First-principles data

We ran CHGNet 0.3.0 (machine-learned potential) on cubic diamond (C) (remark: without LO-TO splitting) and found that its top optical phonon is 985 cm-1. In the lab, it shows a highest zone-centre phonon of 1332 cm⁻¹ (diamond, single crystal, Raman).